Simulation summary

Calculations on the first intermediate in the aqueous cleavage of the Zr-O bond of Zr(OSiH3)2(OH)-OSiH3 (a cluster model of a silicate of Zr) by H2O2 (keeping its O-O bond) (3 further explicit waters, etchant at 1 mol/L, a path on which the metal first binds the new group; at this point: with the bond whole and a new group other than water on the metal) with B3LYP-D4/C-PCM yield a Zr-O distance (bond to the leaving group) of 1.999 Å.